Within HSE06, the (010) surface of Ba2IrO3 [Immm] (8.0 Å film) (remark: doubtful: it includes the strain energy of another functional's geometry) is found to have a surface energy per unit area of 0.94 J/m². Within r2SCAN, a neutral vacancy on the zinc sublattice in tetragonal Zn$_2$SnSe$_4$ [P$\bar{4}$2m] (28-atom cell) is found to have an average outward displacement of the defect's nearest neighbors of -0.369 Å and a largest displacement magnitude among host-lattice atoms of 0.524 Å. Within HSEsol, a (110)-oriented surface of tetragonal MnNiN$_2$ [I$\bar{4}$2d] (6.0 Å film) is found to have a computed E$_g$ of 0.00 eV. Au7Ag3 [C2/m] was studied in MS1, where its DOS near E$_F$ (about ±0.4 eV) equals 0.269 states/eV per atom. A (110)-oriented surface of tetragonal Nb$_2$VAu [P4/mmm] (9.1 Å film) was studied in MGGAC, where its DOS near E$_F$ (about ±0.2 eV) equals 0.947 states/eV per atom. Within PBEsol, monoclinic PtSSe [Pm] (remark: doubtful: it includes the strain energy of another functional's geometry) is found to have a formation enthalpy of -0.41 eV per atom. The neutral copper self-interstitial in rhombohedral Cs$_2$Cu$_3$HfF$_{12}$ [R$\bar{3}$m] (36-atom cell) was studied in r2SCAN (remark: not the ground state; doubtful), where its total spin magnetic moment of the cell equals 5 Bohr magnetons. Within N12, K substituting for Sr (site 2 of 2) in Sr3ScTa2O9 [P-3m1] (1 in 6) (remark: doubtful: it includes the strain energy of another functional's geometry) is found to have a substitutional energy of 0.56 eV. A neutral vacancy on the lead sublattice in monoclinic CaRuPb$_2$O$_6$ [P2$_1$/c] (40-atom cell) was studied in N12, where its DOS near E$_F$ (about ±0.4 eV) equals 0.371 states/eV per atom, its spin polarization around the Fermi energy equals 26.37 %, its total spin magnetic moment of the cell equals 5.624 Bohr magnetons and its maximum local spin moment equals 1.065 Bohr magnetons. Within optB86b-vdW, a (11$\bar{2}$0)-oriented surface of trigonal CrWCN [P3m1] (5.6 Å film) is found to have a DOS near E$_F$ (about ±0.2 eV) of 0.559 states/eV per atom. Within r²SCAN-L, trigonal ordered Ta$_{0.5}$Nb$_{0.5}$N [P3m1] (remark: doubtful: it includes the strain energy of another functional's geometry) is found to have a formation enthalpy of -1.24 eV per atom. The (100) surface of Pd4Cu3Sn2 [C2/m] (8.0 Å film) was studied in r2SCAN, where its average nearest-neighbor distance equals 2.598 Å, its geometric slab thickness excluding atomic radii equals 6.782 Å and its minimum interatomic distance equals 2.403 Å.